We ran r²SCAN on r²SCAN+rVV10 geometries on a Si atom (in C2H6ClSi; bonded to 2 C and Cl, and to O of the surface) of the adsorbed product of the step O-H* + SiMe3Cl → O-SiMe2Cl* + CH4 on α-cristobalite SiO2(101) with 4.9 Q³ silanols/nm² (coverage 0.61 per nm²) (remark: the product may have lower forms) and found that its atoms-in-molecules (AIM) charge on Si in the ground state is 2.92 e, its Bader charge on Si in the core-hole state, including the charge of the hole is 2.29 e and its extra electrons in the adsorbate's Bader volumes with the core hole relative to the ground state (overestimate of charge transfer) is 0.21. When a Si atom (in C3H9Si; bonded to 3 C, and to N of the surface) of the adsorbed product of the step N-H* + SiMe3(NMe2) → N-SiMe3* + HNMe2 on amorphous Si3N4 with 4.3 NH2 and 4.3 NH per nm² (coverage 0.86 per nm²) is calculated with r²SCAN on r²SCAN+rVV10 geometries (remark: one small patch, and a learned potential made the glass; the surface is metastable, as it has a lower form; the product may have lower forms), the atoms-in-molecules (AIM) charge on Si in the ground state is 2.88 e, the Bader charge on Si in the core-hole state, including the charge of the hole is 2.23 e and the extra electrons in the adsorbate's Bader volumes with the core hole relative to the ground state (overestimate of charge transfer) is 0.30. We ran r²SCAN on r²SCAN+rVV10 geometries on a surface Si atom (bonded to 4 Ni and Si, and to Cl of the adsorbate; 0.1 Å above the adsorbate-free surface's top heavy atom) beside reacted SiMe2Cl2 (split into C2H6ClSi (on Ni and Si) and Cl (on Si)) on bare NiSi(010), in the setting Pnma, whose b is the shortest axis (coverage 0.89 per nm²) (remark: the thin slab distorts; the surface is metastable, as it has a lower form; other products may be lower) and found that its atoms-in-molecules (AIM) charge on Si in the ground state is 0.83 e and its Bader charge on Si in the core-hole state, including the charge of the hole is 0.06 e. When a Si atom (in H7NSi3; bonded to 2 H and N, and to Ti of the surface) of reacted trisilylamine (split into H8NSi3 (on Si and Ti) and H (on Si and Ti)) on clean C54 TiSi2(001) surface (coverage 0.64 per nm²) is calculated with r²SCAN on r²SCAN+rVV10 geometries (remark: the thin slab distorts; the surface is metastable, as it has a lower form; other products may be lower), the atoms-in-molecules (AIM) charge on Si in the ground state is 1.96 e, the Bader charge on Si in the core-hole state, including the charge of the hole is 1.18 e and the extra electrons in the adsorbate's Bader volumes with the core hole relative to the ground state (overestimate of charge transfer) is 1.12.